rhombohedral Cd₅S₄Se (R3m, No. 160), neutral vacancy on the S sublattice (V_S) (site 1 of 4), 30-atom simulation cell by GGA-PBE → avg. 1NN radial relaxation around the defect (+ outward, − inward) -0.244 Å, maximum host-atom displacement 0.584 Å
tetragonal Al₂AsP (P4̄m2, No. 115) by r2SCAN+D3(BJ) → mixing energy relative to AlP and AlAs in the F4̄3m structure 6.808 meV per atom
tetragonal Li₂AlGaC₂ (P4̄m2, No. 115) by GGA-PBEsol (remark: doubtful) → volume 9.9 Å^3/atom
tetragonal La₂MnSb₄ (P4̄m2, No. 115), neutral La self-interstitial (Laᵢ), 28-atom simulation cell by GGA-PBEsol → density of states within about 0.4 eV of the Fermi energy 0.522 states/eV per atom, net spin magnetic moment per cell 0.001 μB, largest local magnetic moment (spin contribution) 3.226 μB